Q: What does r2SCAN with HSE06's shift give for amorphous Ge₂₂Te₄₃S₃₅ (remark: a learned potential made the glass)?
A: The refractive index (1550 nm) is 3.124.